Computed values

Task: estimate the r2SCAN result for C15 Laves phase BaPt$_{2}$.
Answer: D(E$_{F}$) 0.46 per eV per atom

Q: What does r2SCAN give for Pd$_{5}$Pt$_{2}$Zn intermetallic (space group Pbam)?
A: The D(E$_{F}$) is 1.21 per eV per atom.

Task: estimate the r2SCAN result for Zr$_{3}$Mn$_{2}$Ga intermetallic (space group P4/mmm).
Answer: D(E$_{F}$) 0.58 per eV per atom

Task: estimate the r2SCAN result for Y$_{3}$Cu$_{2}$In$_{4}$ intermetallic (space group C2/m).
Answer: D(E$_{F}$) 0.50 per eV per atom

Task: estimate the r2SCAN result for La$_{2}$Pd$_{4}$ZnGa$_{3}$ intermetallic (space group P-4m2).
Answer: D(E$_{F}$) 0.65 per eV per atom

Task: estimate the r2SCAN result for the titanium zinc nitride Ti$_{4}$ZnN$_{2}$ (space group Cmcm).
Answer: D(E$_{F}$) 0.34 per eV per atom

Q: What does r2SCAN+rVV10 give for InBi3 (space group C222)?
A: The D(E$_{F}$) is 0.47 per eV per atom.

Q: What does r2SCAN give for ZrAu$_{4}$In intermetallic (space group Cmmm)?
A: The D(E$_{F}$) is 0.18 per eV per atom.